Calculated properties

| Compound | Space group | Case | Method | E_form [eV per atom] |
|---|---|---|---|---|
| NiLuLa2O6 | No. 14 | - | DFT-r2SCAN | -3.06 |
| TiCuTlTe3 | No. 11 | - | r²SCAN+rVV10 | -0.55 |
| TaWFeB2 | Cmmm | - | DFT-r2SCAN | -0.56 |
| La3Ni5Zn4 | Cm | no spin | DFT-r2SCAN | -0.25 |
| Li2Sn3O7 | C2/m | - | r²SCAN+rVV10 | -1.92 |
| Sr2MnSbO6 | I4/m | - | r²SCAN+U+rVV10 | -2.56 |
| Al3RuY2 | No. 166 | - | DFT-r2SCAN | -0.61 |
| ThSbSe | P4/nmm | - | HSEsol | -1.47 |